We ran PBEsol on VCo2PtSi2 (P21/m) and found that its ⟨d⟩ from the Pt site to its 5 NNs is 2.511 Å.